Computed values

PBEsol gives trigonal PbZn5S6 (P3m1) a computed energy band gap of 0.49 eV.